{"compound": "Ge-Ge bond cleavage in Ge(GeH3)(OH)2-GeH3 (a cluster model of germanium) by OH⁻ in aqueous solution", "system": "1 M etchant, 2 more waters treated explicitly, associative channel", "method": "ωB97M-V/SMD//B3LYP-D4", "remark": "this method missed its lab check; ωB97M-V's barriers for Ge and SiGe are far above those from measured etch rates", "overall free-energy barrier ΔG‡ (25 °C, largest climb from the reactants or any earlier minimum) [kJ/mol]": 62.0, "decadic logarithm of the Eyring–Polanyi rate per bond in s⁻¹ at 25 °C with etchant at 1 mol dm⁻³": 1.9, "log10 of the dilute-limit bimolecular TST rate constant per bond in M⁻¹ s⁻¹ at 25 °C": 2.2}
{"compound": "RhCl(CO)2* → RhCl(CO)* + CO* on CH3-precovered Rh(111) (6.0 CH3/nm²)", "system": "surface cell area 1.01 nm²", "method": "RPBE//rev-vdW-DF2", "remark": "the barrier may be too high, as the path starts above the reactants' lowest state; the layer rearranges into a higher form than its reference, and a lower one may exist; the search may have missed a lower arrangement of the layer; any barrier to entering the layer is left out", "energy of the activated complex relative to the reactant in the gas phase [eV]": -0.41}